Calculated properties

## Ni3Sr4P [Pmm2, No. 25]
PET-OMat-S (machine-learned potential) results
formation energy: -0.31 eV per atom